formula	symmetry	method	result
C12H28N6NiS2	P-1	r2SCAN+rVV10	Ni local moment 1.59 Bohr magnetons
Pa2AsN2	P-3m1	DFT (r2SCAN)	Pa local moment 0.26 Bohr magnetons
UKBS4	P21/m	DFT (r2SCAN)	U local moment 1.92 Bohr magnetons
Ir5Co4Ta4	I4/m	DFT (r2SCAN)	Ta local moment -0.09 Bohr magnetons; Co local moment 1.71 Bohr magnetons
MnCuRb2I6	Cm	r2SCAN+U+rVV10	Cu local moment -0.23 Bohr magnetons; Mn local moment 4.40 Bohr magnetons
PuNaCsCl6	P-31c	r2SCAN+rVV10	Pu local moment 3.85 Bohr magnetons
Na2CuCO7S	P21/m	r2SCAN+U	Cu local moment 0.65 Bohr magnetons
MnNi7	Fm-3m	DFT (r2SCAN)	Mn local moment 3.51 Bohr magnetons
CrAg3S4	I-42m	DFT (r2SCAN)	Cr local moment 1.45 Bohr magnetons; S local moment -0.09 Bohr magnetons
Na4CeAc3S8	R-3m	r2SCAN+rVV10	Ce local moment 1.00 Bohr magnetons
NpU3Rb2O12	R-3m	DFT (r2SCAN)	U local moment 0.60 Bohr magnetons; Np local moment -1.03 Bohr magnetons
BaW4O12	Im-3m	r2SCAN+U	W local moment 0.06 Bohr magnetons